| compound | space group | functional | K0 [GPa] |
|---|---|---|---|
| Zr8Sn2C4SbAs | Imm2 | MACE-MPA-0 (machine-learned potential) | 158 |